First-principles data

## hexagonal La2O3, platinum interstitial defect (Pt(i)), in the lowest-energy configuration along its migration path
PBEsol results
remark: a rival form or path lies close; not checked against measurements
lowest principal value of the force dipole tensor at defect charge q = 0 (positive when it dilates the crystal): 12.1 eV
median of the three elastic dipole tensor eigenvalues for the defect with charge 0 (positive when the crystal tends to expand): 15.4 eV
elastic dipole tensor, max. principal value (q = 0, > 0 for expansion): 29.0 eV